Simulation summary

- MgCdS2 in Pmn2_1: PET-OMat-S (machine-learned potential) energy relative to the Pmc21 order 1.016 meV/atom
- Ti2PtSiGe in Cmmm: HISS+SOC (remark: doubtful: it includes the strain energy of another functional's geometry) energy relative to the Pmc21 order 6.755 meV/atom
- MgCdTe2 in Cm, Cm configuration, 54% heteroatomic pairs: PBEsol energy relative to the Pmc21 order -0.531 meV/atom